First-principles data

DFT (PBEsol) gives interfacial S in the coincidence cell of Cu(111) on Ta-terminated trigonal Ta2N(0001) (1 solute per 0.72 nm², 13:9 surface unit cell match, twist angle 13.9°, Ta2N strain -1.2% and -1.2%) (remark: the same calculation in r2SCAN missed its lab check; an idealized interface, with no sites tried inside the Ta2N; the conductor would break within itself first) a Rice-Wang change in the work of separation per solute atom (negative if embrittling) (solute on the Ta2N fracture surface) of -3.41 eV.
r²SCAN+rVV10 predicts that Al in place of Ti at the 180° domain wall on (100) in tetragonal PbTiO3 (with a and b clamped to SrTiO3, charge -1, defect at (0.5, 0.5, 0.5) of the non-polar parent's cell, one defect per 65 Å² of wall) (remark: not checked against measurements; uncorrected for its images' field, which can attract the wall) has a binding energy to the wall (positive if they attract) of 0.121 eV and a size of its energy difference between the two domains of 0.001 eV.
harmonic transition-state theory on optB88-vdW//rev-vdW-DF2 gives the splitting of CH3CH* into CH3* and CH* on the Mo5Si3(110) surface with silicon as the outermost layer (remark: the same calculation in rev-vdW-DF2 missed its lab check on barriers) a log10 of the forward rate constant in s⁻¹ (200 °C) of -4.0, a log10 of the forward rate constant in s⁻¹ (300 °C) of -1.0, a log10 of the forward rate constant in s⁻¹ (400 °C) of 1.1 and a log10 of the backward rate constant in s⁻¹ (300 °C, per site at unit coverages) of -2.5.
rev-vdW-DF2 gives the reaction CH2CCH* → CH2C* + CH* on Cu(111) a C-C distance in the transition state (breaking bond) of 2.20 Å, a magnitude of the transition state's imaginary frequency (rigid slab) of 215 cm-1, a net Bader charge on the adsorbate in the transition state of -0.89 e and a zero-point correction to the forward barrier of -0.04 eV.
optB88-vdW//rev-vdW-DF2 predicts that *WO(OH) + *H → *WO + *H2O on W(110) (remark: the same calculation in rev-vdW-DF2 missed its lab check; the saddle is only one stage's, and another may be higher; DFT didn't follow the whole path) has an activation barrier from the separately adsorbed reactants of 2.45 eV.
r²SCAN+rVV10 gives a free-standing (001) film of 6 cation layers cut from polar orthorhombic (Pca21) Hf0.5Zr0.5O2 (polar axis c, Hf and Zr in alternate planes, in-plane lattice relaxed, with areas as cut, with 1 × (OH⁻ added on the positive face and H⁺ added on the negative face) per 26 Å² cell) (remark: not checked against measurements) an effective coordination number in cation layer 1 (counted from the polarization's positive face) of 5.6, an effective coordination number in cation layer 2 (counted from the polarization's positive face) of 6.8, an effective coordination number in cation layer 3 (counted from the polarization's positive face) of 6.7, an effective coordination number in cation layer 4 (counted from the polarization's positive face) of 6.8, an effective coordination number in cation layer 5 (counted from the polarization's positive face) of 6.6 and an effective coordination number in cation layer 6 (counted from the polarization's positive face) of 5.7.
B3LYP-D4/C-PCM predicts that the second transition state in the aqueous cleavage of the Si-N bond of Si(NHSiH3)F2-NHSiH3 (a cluster model of silicon nitride) by water (3 further explicit waters, in pure water, associative path; at this point: H transfer) has a Si-N distance (bond to the leaving group) of 1.745 Å and a magnitude of the imaginary frequency of 221 cm-1.
HSE06-D3(BJ)//r²SCAN+rVV10 predicts that the reaction Ga* + 3 F* + Si(CH3)3(OCH3)(g) → Ga vacancy + GaF2(OCH3)(g) + SiF(CH3)3(g) at a top Ga atom (originally bonded to 5 F) on GaF3(01-12) at its fivefold site (2.01 nm² cell) (remark: r2SCAN+rVV10 missed its lab check on which materials etch) has an overall reaction energy per atom removed of 3.92 eV.
r²SCAN ΔSCF predicts that an In atom (neighbours O at 2.03, 2.10, 2.19 and 2.31 Å; H at 1.85 Å; nearest metal Ga at 3.16 Å; 1.85 Å from the defect) at an O vacancy holding one H (charge +1; as H on metal; the missing O was bonded to 4 In; nearest metals In at 2.0 Å, In at 2.3 Å, In at 2.6 Å, In at 2.7 Å and Ga at 3.4 Å) in a-In–Ga–Zn–O with cation ratio In:Ga:Zn = 10:1:1 (remark: not checked against measurements; a learned potential made the glass; without the cell's charged background, about 0.2 eV higher per unit of positive charge) has a core-level In 3d binding-energy shift (relative to its element's mean in the defect-free film) of 0.22 eV.
ωB97X-D3(BJ) gives gaseous GeCl2(SMe2)⁺ (doublet, cation of: dichloro(dimethyl sulfide)germanium) a Hirshfeld spin population on the dimethyl sulfide ligand of 0.14.
r2SCAN meta-GGA predicts that an In atom (bonded to 6 O at 2.10 to 2.51 Å) in amorphous InGaZnO4 of low density (5.24 g/cm³) (defect-free, quenched sample 2) (remark: such values missed their lab check, which had only other elements; a learned potential made the glass) has a quadrupole coupling C_Q of ¹¹⁵In of 177 MHz and a field-gradient asymmetry η of 0.76.
r2SCAN meta-GGA predicts that interstitial Ru in wurtzite GaN (P63mc) (net spin 1 μB at charge +1 and 0 μB at charge 0, in a metastable form at charge +1) (remark: one charge is never the lowest (negative U); the spin is unsure; such energies were too low in their lab check) has a vertical emission energy if radiative (electron capture at charge +1) of 0.07 eV, a vertical photoionization energy (electron release from charge 0) of 1.02 eV, a vertical emission energy if radiative (hole capture at charge 0) of 1.34 eV and a vertical photoionization energy (hole release from charge +1) of 2.29 eV.
transition-state theory on r²SCAN+rVV10 gives the reaction SiH4 → SiH3* + H* (opening one of the surface's Si-Ge bonds) on (2×1)-reconstructed Si0.5Ge0.5(100) with each dimer atom capped by one Cl (supercell area 1.22 nm², p_gas = 10 Pa) (remark: this method missed its lab check on sticking probabilities; one random arrangement of the alloy; the product can fall back, so it assumes a further step that takes 1 s; with estimated vibrations) a log10 of the net rate per site in s⁻¹, ignoring competing reactions (150 °C) of -20.6, a log10 of the net rate per site in s⁻¹, ignoring competing reactions (250 °C) of -16.5, a log10 of the net rate per site in s⁻¹, ignoring competing reactions (350 °C) of -15.4 and a log10 of the net rate per site in s⁻¹, ignoring competing reactions (450 °C) of -14.9.
transition-state theory on HSE06-D3(BJ)//r²SCAN+rVV10 predicts that H2 adsorbed on a full inhibitor layer of HCOOH (bound by HCOOH + OH* → CHO2* + H2O; 1.4 per nm²) on methylated amorphous SiO2 (a model of SiOCH), with 2.8 Si-CH3 and 1.4 OH per nm² (1.45 nm² cell, gas at 10 Pa) (remark: r2SCAN+rVV10 missed its lab check on layers' densities and losses; one patch of a glass that a learned potential made; the slab may have a lower form) has a log10 of the equilibrium fractional coverage by the intact molecule, ignoring reactions (250 °C) of -6.8.
rev-vdW-DF2 gives the (011) surface of Rh2Si (Pnma) (outer planes as cut: Rh2/Si2/Si2/Rh2 at depths of 0.0/0.1/1.1/1.3 Å, axes: 5.5 × 3.9 × 7.4 Å) (remark: not checked against measurements) a surface energy (at mid-range chemical potentials) of 2.26 J/m2, a surface energy (Si-poor limit) of 2.43 J/m2 and a surface energy (Si-rich limit) of 2.09 J/m2.
scalar-relativistic r²SCAN gives an isolated pair of neutral Te and La atoms (lowest electronic state found, head-on collision, by centre-of-mass energy) (remark: not checked against measurements) a distance of closest approach (at 300 eV) of 1.022 Å, a distance of closest approach (at 1000 eV) of 0.746 Å and a distance of closest approach (at 3000 eV) of 0.537 Å.
r2SCAN meta-GGA gives a Be substitutional in Ge (experimental lattice constants, q = -2) (remark: such values missed their lab check; one k-point can split like atoms by about 0.3 eV) an initial-state Ge 2p binding-energy shift from the perfect crystal (mean over 4 atoms 2.2 Å from the defect's centre) of -0.94 eV, an initial-state Ge 2p binding-energy shift from the perfect crystal (mean over 9 atoms 3.9 Å from the defect's centre) of -0.47 eV and an initial-state Ge 2p binding-energy shift from the perfect crystal (mean over 3 atoms 4.0 Å from the defect's centre) of -0.48 eV.
r²SCAN+rVV10//rev-vdW-DF2 gives HBr(ads) on Mo3Si(110) with Si termination (remark: the same calculation in rev-vdW-DF2 missed its lab check; some starts fell apart, so it may be short-lived) an adsorption energy (negative if bound) of -0.39 eV.
DFT (PBEsol) gives wurtzite AlN with 33.3% La on the cation sublattice ((0001) film, in-plane biaxial strain -2%, a single quasi-random Al32La16N48 configuration) (remark: not checked against measurements) a longitudinal sound speed along c at open circuit of 6.98 km/s.
r2SCAN meta-GGA predicts that an O atom (neighbours Ga at 1.80 Å (which has 4 O), Zn at 1.95 Å (5 O), Ga at 2.10 Å (6 O); 2.88 Å from the defect) at interstitial H (charge -1; as H on metal; nearest metals In at 1.9 Å, In at 2.0 Å, Ga at 2.8 Å, Ga at 3.0 Å and In at 3.5 Å) in a-In–Ga–Zn–O with cation ratio In:Ga:Zn = 3:2:1 (remark: such values missed their lab check; a learned potential made the glass; the structure isn't a minimum in HSE06; usually not the lowest form at this charge) has a quadrupole coupling C_Q of ¹⁷O of -3.62 MHz and a field-gradient asymmetry η of 0.71.
r²SCAN ΔSCF on HSE06 geometries gives an O atom (bonded to 2 Si at 1.62 to 1.63 Å with an angle of 135°; 6.1 Å into the amorphous SiO2 from the interface) in a stack of amorphous Al2O3 on amorphous SiO2 (remark: atoms' shifts narrowly missed their lab check; one small model of the interface; includes this model's interface dipole) a core-level O 1s binding-energy shift (relative to the mean line inside the amorphous Al2O3) of 0.69 eV.
r2SCAN meta-GGA gives the three-layer twin on (111) in InSb (F-43m) (two-interface total) (remark: not checked against measurements) a fault energy of 33.4 mJ/m² and a fault energy before relaxation of 34.3 mJ/m².
r²SCAN + T-matrix and Boltzmann transport gives interstitial Au in 3C-SiC (F-43m) (charge +1, no free-carrier scattering, 1e20 defects/cm³) (remark: this method missed its lab check on dopants that give free carriers; the defect's scattering is probably a little low) a mean phonon-defect scattering rate (2 THz) of 94 ns⁻¹, a mean phonon-defect scattering rate (3 THz) of 430 ns⁻¹, a mean phonon-defect scattering rate (4 THz) of 93 ns⁻¹, a mean phonon-defect scattering rate (6 THz) of 47 ns⁻¹, a mean phonon-defect scattering rate (8 THz) of 150 ns⁻¹ and a mean phonon-defect scattering rate (12 THz) of 210 ns⁻¹.
r²SCAN ΔSCF on r²SCAN+rVV10 geometries predicts that an O atom (bonded to N, and to Ti of the surface) of intact adsorbed NO on clean C54 TiSi2(001) surface (at a coverage of 0.64/nm²) (remark: its lab check passed, but had no case like this; the thin slab distorts; the surface is metastable, as it has a lower form; at best metastable, as a reacted form is lower) has a core-level O 1s binding energy (from the Fermi level, calibrated to one measured line) of 530.86 eV.
rev-vdW-DF2 predicts that the MoI(a) → Mo(a) + I(a) dissociation step on the Si-terminated (112) facet of tetragonal MoSi2 (remark: this method puts whole depositions too far uphill) has a reaction energy (each species adsorbed separately) of 0.73 eV.
PBEsol ΔSCF on HSE06 geometries predicts that a Si atom (bonded to 3 N at 1.74 to 1.79 Å and 1 Si at 2.29 Å; 1.5 Å from the defect's centre; 3.4 Å into the amorphous Si3N4 from the interface at the Ga face (0001) of GaN) at an N vacancy (charge +1; 3.7 Å into the amorphous Si3N4 from the interface at the Ga face (0001) of GaN) in a stack of Si3N4 on polar-face GaN (remark: atoms' shifts narrowly missed their lab check; one small model of the interface; includes a wider rearrangement of the stack; the frozen core made Si's shifts 12% too large in test molecules) has a core-level Si 2p binding-energy shift (relative to the mean line inside the amorphous Si3N4 without the defect) of -0.54 eV, an initial-state part of the Si 2p shift (relative to the mean line inside the amorphous Si3N4 without the defect) of -0.32 eV and a final-state (screening) part of the Si 2p shift (relative to the mean line inside the amorphous Si3N4 without the defect) of -0.22 eV.
PBEsol on r²SCAN+rVV10 geometries gives a free-standing (111) film of 4 cation layers cut from polar orthorhombic (Pca21) HfO2 (polar axis c, with 4 H2O taken up on each face and 1 × (H⁺ taken off on the positive face and H⁺ added on the negative face) per 45 Å² cell) (remark: not checked against measurements) a surface energy (mean of both faces, relative to the crystal and free H2O at 0 K) of -0.41 J/m2, an energy relative to the bulk monoclinic (P21/c) phase and free H2O at 0 K of -84.3 meV per cation, an energy of the crystal that it was cut from relative to the bulk monoclinic (P21/c) phase of 60.0 meV per cation and an energy change from the bare film (per cell, taking up H2O, negative if favorable) of -10.079 eV.
r²SCAN-D4//PBE0-D3(BJ) gives the gas-phase reaction [Zr(NEtMe)4]2 → 2 Zr(NEtMe)4 (remark: not checked against measurements) a dissociation enthalpy at 298 K of 47.8 kJ/mol.
r²SCAN+rVV10 predicts that Cd-substituted ZnO in the rocksalt structure (Cd cation-site fraction 4.17%) (stress-free, Zn46Cd2O48 SQS supercell, one configuration) (remark: not checked against measurements) has a lattice constant a of 4.275 Å.
HSE06 ΔSCF on r²SCAN+rVV10 geometries gives an N atom (in C6H18HfN3; bonded to 2 C and Hf) of the adsorbed product of the step Hf(NMe2)4 → Hf(NMe2)3* + NMe2* on clean anatase TiO2(101) (at a coverage of 0.86/nm²) (remark: not checked against measurements; the product may have lower forms) a core-level N 1s binding-energy shift (relative to N bonded to 2 C and Hf in gaseous Hf(NMe2)4) of 0.32 eV.
r²SCAN-D4//ωB97X-D3(BJ) predicts that the gas-phase dissociative electron attachment e⁻ + AlCl2(OEt) → AlCl(OEt) + Cl⁻ (remark: not checked against measurements) has a thermochemical threshold energy at 0 K of 1.38 eV.
PBE0-D3(BJ)/SMD//B3LYP-D4 predicts that the acid hydrolysis of the Si–C bond in Si(OH)2F-CH2SiH3 (a cluster model of SiC or SiCO) by H3O⁺ in aqueous solution (1 M etchant, +3 explicit H2O, direct reaction, no adduct formed) (remark: this method missed its lab check; the change with temperature is unreliable; probably too high, as the hydronium must stay beside the bond) has a log10 of the Eyring rate per bond in s⁻¹ (80 °C, 1 mol/L of etchant) of -13.6 and a log10 of the Eyring rate per bond in s⁻¹ (160 °C, 1 mol/L of etchant) of -10.4.